Q: What does r²SCAN+rVV10//rev-vdW-DF2 give for OH* dissociation to H* and O* on the Si-terminated (112) surface of tetragonal MoSi<sub>2</sub> (remark: the same calculation in rev-vdW-DF2 missed its lab check; the surface itself rearranges)?
A: The transition-state energy relative to the adsorbed reactant is 1.64 eV.

Task: estimate the LDA result for wurtzite-phase AlN in which 4.17% vacancies on the cation sublattice are compensated by 4.17% vacancies on the nitrogen sublattice (Al<sub>46</sub>N<sub>46</sub> supercell, zero stress) (remark: the same calculation in r2SCAN+rVV10 missed its lab check).
Answer: high-frequency dielectric constant perpendicular to the c axis 4.47 and high-frequency dielectric constant parallel to the c axis 4.63

Task: estimate the rev-vdW-DF2 result for the reaction Ru(C6H6)(chd)* → Ru(chd)* + C6H6* on Ru(0001) (chd: 1,3-cyclohexadiene) (remark: this method puts whole depositions too far uphill).
Answer: Δ<sub>r</sub>E for separately adsorbed species -2.52 eV

Task: estimate the r²SCAN+rVV10 result for Lu-doped monoclinic ZrO<sub>2</sub> (P21/c) with Lu on 18.8% of cation sites and charge-compensating vacancies on 4.69% of O sites (fully relaxed, single Zr<sub>26</sub>Lu<sub>6</sub>O<sub>61</sub> SQS) (remark: the monoclinic phase is strongly distorted).
Answer: effective coordination number of lutetium 6.3, mean interatomic distance from Lu to its bonded neighbors 2.221 Å, effective coordination number of zirconium 6.4, mean interatomic distance from Zr to its bonded neighbors 2.133 Å, effective coordination number of oxygen 3.4 and mean interatomic distance from O to its bonded neighbors 2.149 Å

Task: estimate the transition-state theory on HSE06-D3(BJ)//r²SCAN+rVV10 result for the reaction O-H* + Si2H6 → O-SiH2(SiH3)* + H2 on amorphous Si<sub>2</sub>N<sub>2</sub>O surface terminated with 1.7 NH<sub>2</sub>, 3.4 OH and 3.4 NH groups per nm² (1.18 nm² slab cell, gas phase at 10 Pa) (remark: r2SCAN+rVV10 missed its lab check on sticking probabilities; its edge-sharing tetrahedra may be unusually reactive; one patch of a glass that a learned potential made; the slab has a lower form).
Answer: log10 of the site-normalized net reaction rate in s⁻¹ at 150 °C, with competing channels neglected -9.3, log10 of the site-normalized net reaction rate in s⁻¹ at 250 °C, with competing channels neglected -7.4, log10 of the site-normalized net reaction rate in s⁻¹ at 350 °C, with competing channels neglected -6.1 and log10 of the site-normalized net reaction rate in s⁻¹ at 450 °C, with competing channels neglected -5.2

Task: estimate the scalar-relativistic PBE0 result for the Nb–Ir pair (neutral atoms, isolated) (zero of energy at infinitely separated atoms, lowest electronic state obtained) (remark: not checked against measurements).
Answer: interaction potential at an internuclear distance of 0.8 Å 650.9 eV, interaction potential at an internuclear distance of 0.9 Å 384.9 eV and interaction potential at an internuclear distance of 1 Å 229.5 eV

Q: What does HSE06 + Boltzmann transport with a constant mean free path give for monoclinic Pd<sub>5</sub>Pb<sub>3</sub> [C2/c, no. 15] (DFT structure at the r2SCAN level, a axis longest and c shortest) (remark: the same calculation in r2SCAN missed its lab check)?
A: The n<sub>H</sub>(295 K) from the magnitude of the mean Hall coefficient is 17.9 ×10²² cm⁻³ and the Hall mobility at 295 K normalized to a 1 nm mean free path is 0.196 cm2/V·s.

Q: What does LAK on r²SCAN geometries give for an O atom (neighbours Ga at 1.86 Å (which has 3 O), Zn at 2.08 Å (4 O), In at 2.20 Å (5 O), In at 2.39 Å (6 O); 2.21 Å from the defect) at an O vacancy (charge +1; the missing O was bonded to 2 Ga and 1 Zn; nearest metals Ga at 1.8 Å, Ga at 1.9 Å, Zn at 2.1 Å, Ga at 3.2 Å and In at 3.5 Å) in amorphous phase of In-Ga-Zn-O with 10:1:1 cation stoichiometry (remark: a learned potential made the glass; it may ionize in a larger cell; this form is never the stable one in HSE06)?
A: The s-projected atomic spin population (PAW sphere) is 0.007 electrons and the atomic p spin population (PAW sphere) is 0.044 electrons.

Q: What does r²SCAN ΔSCF on r²SCAN+rVV10 geometries give for a C atom (in C2H6N; bonded to 3 H and N; one of 4 alike) of the adsorbed product of the step Hf(NMe2)3* → Hf(NMe2)2* + NMe2* (earlier: Hf(NMe2)4 dissociates at its bond to NMe2) on ZnO(10-10) (wurtzite, clean surface) (surface concentration Γ = 0.75 nm⁻²) (remark: its lab check passed, but had no case like this; the product may have lower forms)?
A: The E<sub>B</sub>(C 1s) (adsorbate-free surface E<sub>vac</sub> = 0, calibrated to one experimental line) is 290.64 eV.

Task: estimate the rev-vdW-DF2 result for a sliding α-In<sub>2</sub>Se<sub>3</sub> vdW bilayer (inner cation planes fourfold coordinated, initial stacking AcBbA BcCaB, final stacking AcBbA CaAbC) (-4% in-plane biaxial strain, sites labeled bottom to top, uppercase for anions and lowercase for cations) (remark: not checked against measurements).
Answer: monolayer (1L) 2D stiffness C11 84.4 N/m and monolayer (1L) 2D stiffness C12 38.3 N/m

Task: estimate the optB88-vdW//rev-vdW-DF2 result for AlH<sub>2</sub>(N(CH<sub>3</sub>)<sub>3</sub>)* → AlH(N(CH<sub>3</sub>)<sub>3</sub>)* + H* on Co(0001) (remark: the same calculation in rev-vdW-DF2 missed its lab check).
Answer: transition-state energy relative to the adsorbed reactant 0.07 eV

Task: estimate the DD-RSH-CAM result for an interstitial Pd atom in MgO (remark: a lower state may be missing; a charge may not be stable; this method missed its lab check).
Answer: lowest value of q among the stable charge states -1 e

Q: What does r²SCAN+rVV10 give for the etch step (*N)SiF3 + NH3(g) → *NH + SiF3(NH2)(g) (NH3 breaking the last Si-N back bond; once the site has reacted with 2 HF) on β-Si<sub>3</sub>N<sub>4</sub>(0001) with surface densities of 6.0 NH<sub>2</sub>/nm² and 6.0 NH/nm² (1.50 nm² slab cell) (remark: not checked against measurements)?
A: The adsorption energy before reaction (negative if bound) is -0.59 eV, the ΔE (separated reactants → separated products) is 0.20 eV and the overall reaction energy at the most favorable site found, separated reactants to separated products is 0.07 eV.

Q: What does rev-vdW-DF2 give for Ru in place of one Ni atom 3.4 Å below the ferromagnetic Ni(100) surface (remark: this method missed its lab check on pure metals)?
A: The substitution energy ΔE<sub>sub</sub> (Ru source: solid Ru, Ni sink: bulk ferromagnetic Ni) is 0.53 eV and the impurity segregation energy, E(this site) − E(same site type 5.2 Å deep) is 0.04 eV.

Task: estimate the LAK ΔSCF on r²SCAN geometries result for a Ga atom (neighbours O at 1.77, 1.83, 1.86 and 2.06 Å; nearest metal Ga at 2.74 Å; 3.21 Å from the defect) at an O vacancy (charge +2; the missing O was bonded to 2 Ga and 1 Zn; nearest metals Zn at 1.9 Å, Ga at 2.2 Å, Zn at 2.5 Å, Zn at 2.6 Å and Ga at 2.9 Å) in amorphous In-Ga-Zn oxide (In:Ga:Zn = 1:1:2) (remark: not checked against measurements; a learned potential made the glass; includes a lasting rearrangement of the glass; without the cell's charged background, about 0.2 eV higher per unit of positive charge).
Answer: ΔE<sub>B</sub>(Ga 2p) with respect to the pristine-film Ga average 0.26 eV

Q: What does RPBE + Boltzmann transport with electron-phonon scattering give for L12 ScIr<sub>3</sub> [Pm-3m, no. 221] (remark: the same calculation in r2SCAN missed its lab check)?
A: The phonon-limited electrical resistivity at 295 K is 23.1 micro-ohm cm and the electron mean free path at 295 K, ρλ/ρ<sub>ph</sub> is 2.73 nm.